First-principles data

r²SCAN+SOC run on Cl2 F2 K1 Mn1 [P4/mmm] finished: D(E) averaged from about 0.2 eV below to about 0.2 eV above EF = 0.135 states/eV per atom, largest atomic spin magnetic moment = 3.854 Bohr magnetons, magnitude of the largest atomic orbital magnetic moment = 0.015 Bohr magnetons